Simulation summary

## gas-phase ligand-exchange reaction WBr₅ + AlI₃ → WBr₄I + AlBrI₂
collision-limit rate theory on PW6B95-D3(BJ)//ωB97X-D3(BJ) results
remark: not checked against measurements; no saddle was found, and the real rate may be far lower; strong spin-orbit coupling is left out
upper bound on log10 k_HPL at 100 °C (k in cm³/molecule/s): -9.9
upper bound on log10 k_HPL at 200 °C (k in cm³/molecule/s): -9.8
upper bound on log10 k_HPL at 300 °C (k in cm³/molecule/s): -9.8
upper bound on log10 k_HPL at 400 °C (k in cm³/molecule/s): -9.7

## bixbyite Y₂O₃, F substitutional on O neighboring an Y vacancy (FO–VY), charge state -1, total spin 1/2, Y site with CN = 6 (avg. Y–O 2.28 Å), point group ≈ C1
r2SCAN on HSE06 geometries results
remark: this charge is never the stable one
total fluorine spin population: 0.00 electrons
total oxygen spin population: 1.03 electrons
total yttrium spin population: -0.03 electrons

## non-polar orthorhombic (Pbcn) Hf0.5Zr0.5O2 with Sr on 3.12% of the cation sites and Ta on 6.25% of the cation sites, stress-free, one quasi-random Zr15Hf14Ta2SrO64 cell
r²SCAN results
remark: not checked against measurements
total energy difference with respect to the polar Pca2_1 polymorph: 38.9 meV per formula unit

## m-HfO₂, Mg substitutional on Hf neighboring a Sn substitutional on Hf (MgHf–SnHf), charge -1, spin 1/2, about C1 symmetry, nucleus: O with 3 Hf at 2.03 to 2.16 Å, 2.81 Å from the atom with the most spin
r2SCAN on HSE06 geometries results
remark: this charge is never the stable one; in a test radical the isotropic part was over 25% off the all-electron value
a_iso(¹⁷O): -9.43 MHz
¹⁷O dipolar hyperfine coupling T (A∥ = a_iso + 2T): -8.68 MHz